Calculated properties

Compound; Space group; Case; Functional; Average outward displacement of the defect's nearest neighbors [Å]; max. displacement of host atoms [Å]
AgNi5Se8; I-4m2, No. 119; Ag_Ni^{0} (6-fold site), 28-atom simulation cell; r²SCAN; 0.193; 0.233